First-principles data

We ran AM05 on cubic CsPbBr3 [Pm-3m] (+2% biaxial strain in the (111) plane) and found that its energy relative to the unstrained cell is 2.001 meV/atom and its mean in-plane stress, positive in tension is 0.401 GPa.

We ran PET-OMat-S (machine-learned potential) on LiS4Zr2 [C2/m, no. 12] and found that its volume is 20.6 Å³/atom.